Simulation summary

cubic VO2 [#225]
functional: LDA
formation enthalpy: -2.42 eV atom⁻¹
measured: VO2 (α): formation enthalpy -713.7 kJ/mol (298 K)

trigonal LaTiPt2Ge2 [#164]
functional: SevenNet-l3i5 (machine-learned potential)
formation enthalpy: -0.96 eV atom⁻¹